At the PBE+D3(BJ) level, W2MoTaS8 [P3m1] (remark: doubtful) shows a D(E) averaged from about 0.4 eV below to about 0.4 eV above EF of 0.173 states/eV per atom.
At the DFT-LDA level, CdHgS2 [P63mc] shows an enthalpy of formation of -0.49 eV/atom.